Q: What does r2SCAN give for yttrium copper phosphide (YCu2P2) (P-3m1, no. 164)?
A: The formation energy per atom is -0.8 eV per atom.

Experiment gives FeSi2 (Cmce) a formation enthalpy of -18.6 kcal/mol, or -0.269 eV/atom (298 K).
Q: What does HSEsol give for FeSi2 (Cmce)?
A: The formation energy per atom is -0.2 eV per atom.

Task: estimate the r2SCAN result for hexagonal NiMnGe.
Answer: formation energy per atom -0.3 eV per atom

Task: estimate the r2SCAN result for lithium beryllium fluoride (Li4BeF6) (P-1, no. 2).
Answer: formation energy per atom -3.2 eV per atom

Task: estimate the r2SCAN+D4 result for LiBiGeTe3 (P3m1).
Answer: formation energy per atom -0.4 eV per atom

Q: What does r2SCAN give for CdBaOSe (P6_3mc, no. 186)?
A: The formation energy per atom is -1.9 eV per atom.

Task: estimate the r2SCAN result for hafnium zinc oxide (Hf3ZnO) (Cmcm, no. 63).
Answer: formation energy per atom -1.2 eV per atom

Q: What does r2SCAN give for intermetallic IrGa2 (Cmcm, no. 63)?
A: The formation energy per atom is -0.5 eV per atom.

Task: estimate the r2SCAN+rVV10 result for intermetallic LaPd2Ga3 (P6/mmm, no. 191).
Answer: formation energy per atom -0.8 eV per atom

Task: estimate the r2SCAN+U+rVV10 result for nickel vanadium oxide (Ni2V4O9) (Cc, no. 9).
Answer: formation energy per atom -2.2 eV per atom

Q: What does r2SCAN give for yttrium zirconium nitride (YZr5N6) (C2/m, no. 12)?
A: The formation energy per atom is -1.9 eV per atom.

Q: What does r2SCAN+U give for zinc cobalt oxide (Zn4CoO5) (P3m1, no. 156)?
A: The formation energy per atom is -1.6 eV per atom.

Task: estimate the r2SCAN+rVV10 result for intermetallic LiPdGa2 (Fm-3m, no. 225).
Answer: formation energy per atom -0.5 eV per atom

Task: estimate the r2SCAN result for Zr9O2N4 (P-3c1, no. 165).
Answer: formation energy per atom -1.8 eV per atom

In the lab, MnO (Fm-3m) shows a formation enthalpy of -90.8 kcal/mol (298 K).
Task: estimate the HSE06 result for rock salt manganese(II) oxide.
Answer: formation energy per atom -1.9 eV per atom

Q: What does r2SCAN+rVV10 give for LiMgSbO4 (P4122) (no spin)?
A: The formation energy per atom is -2.2 eV per atom.